formula; space group; case; functional; result
trigonal Hg2Mg3S6Zn; P3m1, No. 156; -; PBE; volume 23.8 Å³ per atom
tetragonal Co7Fe8Ni; P4/mmm, No. 123; (001) biaxial strain, ε∥ = -3%, ε⊥ = 0; PET-OMat-S (machine-learned potential); "energy relative to the unstrained cell 18.14 meV/atom; mean in-plane stress, positive in tension -4.998 GPa"
InAlN2; P-6m2; -; PBEsol; electron effective mass 0.14 electron masses
In2Y3Al3N8; Pm; -; PET-OMat-S (machine-learned potential); "shear modulus (Hill average) 53.09 GPa; Young's modulus (Hill average) 140.1 GPa; Poisson's ratio (Hill average) 0.320; longitudinal speed of sound in a polycrystal 6.341 km/s; transverse speed of sound in a polycrystal 3.264 km/s; elastic Debye temperature 447.8 K"